Simulation summary

1. second intermediate in Ga–As bond cleavage of Ga(OH)2(H2O)-AsH2 (GaAs cluster model) by HF in water, 4 further explicit waters, etchant at 1 mol/L, a path on which the metal first binds the new group; at this point: with the bond whole and a new group other than water on the metal: ωB97M-V/SMD//B3LYP-D4 WBI(Ga–As_leaving) 0.43, net atomic charge of the gallium centre from intrinsic atomic orbitals 1.27 e, IAO charge on the leaving As 0.29 e, Wiberg index of the Ga–F bond just formed 0.55
2. Ta_6 cluster supported on bare rutile TiO2(110), lowest-lying isomer found, unreacted with the support: HSE06+D3(BJ)//r2SCAN+rVV10 (remark: the same calculation in r2SCAN+rVV10 missed its lab check; rests on an intact structure that is metastable against reacting with the surface; the program warned about an electronic state; depends on the slab's thickness) energy gain per atom on clustering of isolated adatoms (positive if clustering is favorable) 1.41 eV, per-atom atomisation energy of the adsorbed cluster into gas-phase atoms, leaving the clean slab 6.54 eV, energy required to break up into separate 4- and 2-atom clusters on the surface 1.15 eV
3. amorphous In-Ga oxide (In:Ga = 1:2), H atom (neighbours Ga at 1.62 Å (which has 4 O), Ga at 1.93 Å (5 O); nearest O at 2.44 and 2.59 Å) at an O vacancy holding one H (charge 0; as H on metal; the missing O was bonded to 3 Ga; nearest metals Ga at 1.6 Å, Ga at 2.2 Å, Ga at 2.6 Å, Ga at 2.8 Å and Ga at 3.1 Å): LAK on r2SCAN geometries (remark: not checked against measurements; a learned potential made the glass; this form is never the stable one in HSE06) one-third of the trace of the ¹H hyperfine tensor 24.1 MHz, A_min(¹H) (hyperfine principal value of smallest magnitude) 23.1 MHz, principal ¹H hyperfine coupling constant of intermediate magnitude 23.4 MHz, ¹H A-tensor principal value (largest by absolute value) 25.9 MHz
4. beta-Si3N4, pair made of substitutional aluminum on the silicon site and silicon on the nitrogen site, on N bonded to 3 Si at 1.73 Å on average, magnetization 1 μB per cell at charge +1 and 0 μB per cell at charge 0: HSE (remark: one charge is never the lowest (negative U); the pair isn't bound at some charges; from an extrapolated curve; such barriers missed their lab check, and real ones can be far lower) classical electron capture barrier at charge +1 from the configuration coordinate diagram 2.08 eV
5. clean (0001) face of hexagonal-phase La2O3, reaction La* + 3 Hacnac(g) → La vacancy holding 3 H + La(acnac)3(g) (acnac = 4-iminopent-2-en-2-olate) at a top La atom (originally bonded to 6 O), periodic surface cell, 1.20 nm² in area: RPBE//r2SCAN+rVV10 (remark: r2SCAN+rVV10 missed its lab check on which materials etch) overall reaction energy, normalised to the number of atoms removed -0.82 eV
6. cubic GaAs, silicon at an interstitial site, neutral charge state: r2SCAN + T-matrix and Boltzmann transport (remark: this method missed its lab check; its structure depends on the supercell's size) defect concentration for a 10% reduction in lattice thermal conductivity at 300 K 2.5e+18 cm⁻³, defect concentration for a 50% reduction in lattice thermal conductivity at 300 K 4.2e+19 cm⁻³
7. cubic Y2O3 (Ia-3), Si on Y's site next to Si on Y's site, in its lowest form at each charge: HSE (remark: not checked against measurements) ΔE_f (q = +2, E_F = E_VBM) at a hydrostatic volume change ΔV/V_0 = -1.5% -358 meV, ΔE_f (q = +2, E_F = E_VBM) at a hydrostatic volume change ΔV/V_0 = +1.5% 326 meV, formation energy relative to the unstrained crystal at -2% biaxial strain in the (001) plane, most stable orientation, defect charge +2, Fermi energy at the valence band edge -674 meV, formation energy relative to the unstrained crystal at +2% biaxial strain in the (001) plane, most stable orientation, defect charge +2, Fermi energy at the valence band edge 252 meV, formation energy at -1% strain under [110] uniaxial stress relative to the unstrained crystal, charge state +2, energetically most favourable orientation, Fermi level at the valence band maximum -153 meV, formation energy at +1% strain under [110] uniaxial stress relative to the unstrained crystal, charge state +2, energetically most favourable orientation, Fermi level at the valence band maximum -9 meV
8. cluster-model (Si10, H-capped, (100)-like) edge Si(OH)2-Si bond under oxidation by H2O2 with F⁻ in aqueous solution, +3 explicit H2O, [preassociated etchant] = 1 M, stepwise oxidation: LC-ωPBE-D3(BJ)/SMD//B3LYP-D4 (remark: this method missed its lab check) free energy of the product complex with respect to the isolated reactants at 25 °C -501.4 kJ/mol
9. amorphous 3:2:1 indium-gallium-zinc oxide, nearest metal to an H on metal at interstitial H (charge -1): r²SCAN (remark: such values missed their lab check; a learned potential made the glass; some sites include a lasting rearrangement of the glass; most sites probably have a lower form) maximum absolute ⁷¹Ga quadrupolar coupling constant C_Q among 9 sites where that atom is Ga 29.9 MHz, 1σ variability of the ⁷¹Ga QCC magnitude (C_Q) among 9 Ga sites 5.8 MHz, average absolute ⁷¹Ga C_Q of the 3 Ga sites with 3 O bonds and 1 H bonds 20.4 MHz, average absolute ⁷¹Ga C_Q of the 4 Ga sites with 4 O bonds and 1 H bonds 19.7 MHz
10. dissociation of adsorbed (CH3)2NNH2 into adsorbed CH3N(CH2)NH2 and H on CO-precovered Mo(110) (10.7 CO per nm²), slab area 1.12 × 10⁻¹⁴ cm² per cell: RPBE//rev-vdW-DF2 (remark: the barrier may be too high, as the path starts above the reactants' lowest state; any barrier to entering the layer is left out; further bonds break past the saddle) transition-state energy relative to the gas-phase reactant 2.28 eV
11. W (Pm-3n), vacancy-mediated migration of beryllium, on the W sublattice, in a pair with one W vacancy: r²SCAN Bader charge of Be in the lowest-energy configuration 0.92 e, magnetic moment of Be in the lowest-energy state 0 μB, ΔV_rel (ground state) -12.6 Å^3, nearest beryllium-tungsten separation in the lowest-energy state 2.69 Å
12. W2N (I4_1/amd), unsupported nanowire of diameter 0.55 nm with its axis along [110], made, 12 atoms/cell, cell formula W8N4, 300 K, I ∥ wire axis: PBEsol on rescaled r2SCAN geometries (remark: not checked against measurements; partly reconstructed from the ideal cut; functionals differ widely on its moments; its moments gain little, and may vanish with more k-points; very sensitive to the Fermi level) ballistic conductance at E − E_F = -0.2 eV 0.797 G₀, ballistic conductance at E − E_F = -0.1 eV 0.879 G₀, ballistic conductance at E − E_F = +0.1 eV 1.24 G₀, ballistic conductance at E − E_F = +0.2 eV 0.713 G₀
13. amorphous 1:1:2 indium-gallium-zinc oxide, O atom (bonded to 2 In and 2 Zn; to 1 In and 3 Zn without the defect; 3.24 Å from the defect) at an O vacancy with one H 3.7 Å away (charge -1; as H on metal; the missing O was bonded to 2 Ga and 1 Zn; the metals nearest to the vacant site are Zn at 1.4 Å, In at 1.9 Å, Zn at 2.3 Å, Ga at 3.0 Å and Zn at 3.3 Å): LAK on r2SCAN geometries (remark: such values missed their lab check; a learned potential made the glass; metals trap two of the electrons, and in HSE06 such forms are almost never as stable as charge +1) nuclear quadrupole coupling constant C_Q of ¹⁷O 3.95 MHz
14. Al(CH3CH(CH2)CH3)3 adsorbed on Al/Ni-terminated NiAl(110) precovered with 1.2 iPr-amd per nm², 1.64 nm² cell, iPr-amd: N,N'-diisopropylacetamidinate: rev-vdW-DF2 (remark: a rough estimate, and no saddle; the path's top lies elsewhere) E_pen through the adlayer (relative to the gas phase) 1.23 eV
15. hexagonal wurtzite Al0.75Sc0.25N with 2.08% anion-site As doping, stress-free, one Al36Sc12N47As SQS, homogeneous ferroelectric reversal along the path through the layered-hexagonal nonpolar reference: r2SCAN+rVV10 average anion displacement relative to the cations 1.075 Å, effective anion charge averaged over the switching path -3.00 e
16. N vacancy with added H and F near the interface of Al2O3 on GaN(0001), Ga-face GaN(0001)/Al2O3, interface no. 1, 1.5 Å on the GaN side: HSE (remark: one site in one model; one charge is only metastable; this method missed its lab check) thermodynamic charge transition level ε(+1/0) referenced to the GaN valence band maximum 3.54 eV, thermodynamic charge transition level ε(-1/-2) referenced to the GaN valence band maximum 3.74 eV
17. amorphous In-Ga-Zn oxide (In:Ga:Zn = 1:3:2), O atom (bonded to 2 In, 1 Ga and 1 Zn at 1.88 to 2.22 Å), defect-free, quenched sample 8: r²SCAN (remark: such values missed their lab check; a learned potential made the glass; the sign means little, as η is near 1) nuclear quadrupole coupling constant C_Q of ¹⁷O 2.96 MHz, η_Q 0.93
18. α-Al2O3 (R-3c), Ca on Al's site, charge +1, spin 1, about C1 symmetry, nucleus: O with 3 Al at 1.87 to 1.96 Å, 1 O at 2.13 Å and 1 Ca at 2.16 Å, 2.13 Å from the atom with the most spin: HSE oxygen-17 hyperfine interaction tensor eigenvalue closest to zero 5.57 MHz, intermediate-magnitude principal value of the ¹⁷O hyperfine tensor 5.75 MHz, largest-magnitude principal value of the ¹⁷O hyperfine tensor -111 MHz, core-polarisation term of the isotropic ¹⁷O HFCC 32.5 MHz
19. amorphous SnO2, reaction Sn-O + H2 → Sn-H + H-O of one molecule with one Sn-O bond, at one 1.93 Å bond picked for a low transition state and for a low product, with the attacked Sn bonded to 5 O, and the leaving O to 2 Sn at an angle of 128° to the bond: PBE0-D3(BJ) on r2SCAN+rVV10 geometries (remark: a learned potential made the glass) calculated E_LUMO − E_HOMO at Γ for the starting cell without the molecule 3.02 eV, calculated Γ-point electronic gap of the cell in the initial state (molecule in place, not yet reacted) 3.13 eV
20. clean rutile GeO2(110) slab, ordered monolayer of the alcohol C4H10O (R-OH → RO* + H*, R = butyl, H* on a surface anion), molecules packed at 4.2 per nm², 3 to a cell: BEEF-vdW on rev-vdW-DF2 geometries (remark: this kind of calculation missed its lab check; sensitive to the slab's thickness; such changes were mostly too negative; protons moved, so the layer isn't quite the equation's product) vacuum level shift ΔE_vac on coating, excluding band bending -2.18 eV
21. bilayer of GaSe-type GaInSe2 (Se-In-Ga-Se from the bottom) on GaSe-type GaInSe2 (Se-Ga-In-Se from the bottom) in AbbA BccB stacking, stacking listed bottom to top, anions in uppercase: HSE06 on r2SCAN+rVV10 geometries (remark: not checked against measurements) VBM relative to the vacuum level above (at 0.18 of the way from Γ to K) -5.973 eV, layer-projected weight of the valence band maximum (VBM) on layer 1 from the bottom 50 %, layer-projected weight of the valence band maximum (VBM) on layer 2 from the bottom 50 %, E_CBM(Γ) − E_vac (top side) -4.043 eV, layer 1 character of the conduction-band minimum (bottom layer = 1) 50 %, layer 2 character of the conduction-band minimum (bottom layer = 1) 50 %
22. monoclinic HfO2 (P2_1/c), pair made of substitutional calcium on the hafnium site and substitutional niobium on the hafnium site, charge -1, atom: Nb with 7 O at 1.87 to 2.28 Å, part of the defect: HSE06 ΔSCF on r2SCAN geometries (remark: such values missed their lab check, which had only other elements) Nb 3d binding energy minus that of niobium substituting for hafnium in charge state +1 -0.63 eV
23. amorphous In-Ga-Zn oxide (In:Ga:Zn = 5:1:3), O atom (neighbours Ga at 1.81 Å (which has 3 O), Zn at 1.97 Å (4 O), In at 2.09 Å (6 O); 1.98 Å from the defect) at an O vacancy holding one H (charge -1; as H on metal; the missing O was bonded to 1 In, 1 Ga and 1 Zn; nearest metals Zn at 1.5 Å, In at 2.1 Å, Ga at 2.5 Å, Zn at 3.3 Å and Zn at 3.4 Å): LAK ΔSCF on r2SCAN geometries (remark: not checked against measurements; a learned potential made the glass; it may ionize in a larger cell; metals trap two of the electrons, and in HSE06 such forms are almost never as stable as charge +1; without the cell's charged background, about 0.2 eV higher per unit of positive charge) XPS chemical shift ΔE_b of the O 1s level relative to its mean in the defect-free film -0.96 eV
24. 1L AgInP2Se6 (CuInP2S6 prototype), without the polar distortion, at its own equilibrium lattice: r²SCAN (remark: not checked against measurements; it has no polar well) E − E_polar -0.02 meV per 10-atom cell
25. the reaction CHNH* → CNH* + H* on Al/Ru-terminated RuAl(110): optB88-vdW//rev-vdW-DF2 (remark: the same calculation in rev-vdW-DF2 missed its lab check) activation energy (E_a) relative to the adsorbed reactant state 0.83 eV
26. amorphous 3:1:2 indium-gallium-zinc oxide, O atom (bonded to 4 In; 2.70 Å from the defect) at interstitial H (charge +1; as a hydroxyl; nearest metals Ga at 2.3 Å, In at 2.7 Å, In at 2.7 Å, In at 2.9 Å and In at 2.9 Å): r²SCAN (remark: not checked against measurements; a learned potential made the glass; includes a lasting rearrangement of the glass; without the cell's charged background, about 0.2 eV higher per unit of positive charge; with the core hole its sign may differ) initial-state chemical shift of the O 1s binding energy from its mean in the defect-free film -0.49 eV, initial-state chemical shift of the O 1s XPS binding energy from the same atom's defect-free value -0.18 eV
27. hydroxylated wurtzite-phase ZnO(10-10) carrying 3.0 terminal and 3.0 bridging OH with 3.0 co-adsorbed H2O per nm², surface O atom (bonded to Zn, and to Ti of the adsorbate; accepting an H bond from O; 0.1 Å below the adsorbate-free surface's top heavy atom) beside the adsorbed product of the step O-H* + TiCl4 → O-TiCl3* + HCl, θ = 0.75 nm⁻²: r2SCAN on r2SCAN+rVV10 geometries (remark: the product may have lower forms) Bader charge on O in the ground state -1.08 e, Bader charge of O with the core hole (hole charge included) -0.69 e
28. gaseous WOF4(NHMe2), name: (dimethylamine)tetrafluorooxotungsten: G0W0@ωB97X-D3(BJ)//ωB97X-D3(BJ) (remark: not checked against measurements) ionization energy of occupied level 1, counted from the highest, degenerate levels grouped 11.4 eV, ionization energy of occupied level 2, counted from the highest, degenerate levels grouped 13.0 eV, ionization energy of occupied level 3, counted from the highest, degenerate levels grouped 14.2 eV, ionization energy of occupied level 4, counted from the highest, degenerate levels grouped 14.3 eV, ionization energy of occupied level 5, counted from the highest, degenerate levels grouped 14.3 eV, ionization energy of occupied level 6, counted from the highest, degenerate levels grouped 14.7 eV
29. ScAl (Pm-3m), Os impurity, chemical-potential range limited by precipitation of the pure elements or by vacancies forming spontaneously, without other compounds as competing phases: RPBE on r2SCAN geometries (remark: the same calculation in r2SCAN missed its lab check) equilibrium activation energy for diffusion by the Al vacancy mechanism, relative to its most stable site (Sc-rich limit) 2.88 eV, equilibrium activation energy for diffusion by the Al vacancy mechanism, relative to its most stable site (Al-rich limit) 3.74 eV
30. reaction Ru(dmbd)(CO)3* → Ru(CH3C(CH2)C(CH2)CH2)(CO)3* + H* on Ru(10-15) precovered with 11.8 H per nm², 1.69 nm² cell, dmbd: 2,3-dimethylbutadiene: harmonic transition-state theory on rev-vdW-DF2 (remark: this method missed its lab check on clean surfaces' barriers; may be too fast, as any rise to the separated fragments isn't counted) log10 of the reactive sticking coefficient at 300 °C, neglecting site blocking by the layer 0.0
31. the intermediate in the aqueous oxidation of the Ge-Ge bond of Ge(OH)2F-GeH3 (a cluster model of germanium) by H2O2, 3 further explicit waters, etchant at 1 mol/L, multistep oxidation; at this point: adduct: ωB97M-V/SMD//B3LYP-D4 Wiberg bond index of the Ge–Ge bond to the leaving group 0.90, net atomic charge of the germanium centre from intrinsic atomic orbitals 1.37 e, IAO charge on the leaving Ge 0.25 e
32. wurtzite AlN (P6_3mc), substitutional molybdenum on the aluminum site, charge 0, spin 1/2, about Cs symmetry, nucleus: Mo with 5 N at 1.98 to 2.63 Å, part of the defect and with the most spin: r2SCAN on HSE06 geometries (remark: not checked against measurements; the ground state is unsure) ⁹⁵Mo nuclear quadrupole coupling constant -3.97 MHz